Calculated properties

harmonic transition-state theory on RPBE//rev-vdW-DF2 predicts that Rh(cyclo[C(CH2)CHCHCHCH])(chd)* → Rh(chd)* + cyclo[C(CH2)CHCHCHCH]* on Rh(111) (chd: 1,3-cyclohexadiene) (remark: an adsorbate's ring lies on the surface, and has nearly left its metal; no saddle, as the path falls straight to the products) has a log10 of the rate constant of the forward reaction in s⁻¹ at 200 °C of 11.0, a log10 of the rate constant of the forward reaction in s⁻¹ at 300 °C of 11.3 and a log10 of the rate constant of the forward reaction in s⁻¹ at 400 °C of 11.6.
harmonic transition-state theory on rev-vdW-DF2 predicts that the reaction IrO(Cp)* → IrO* + (Cp)* on Ir(111) (remark: this method missed its lab check on barriers; an adsorbate's ring lies on the surface, and has nearly left its metal) has a log10 of the rate constant of the forward reaction in s⁻¹ at 200 °C of 7.6, a log10 of the rate constant of the forward reaction in s⁻¹ at 300 °C of 8.5 and a log10 of the rate constant of the forward reaction in s⁻¹ at 400 °C of 9.2.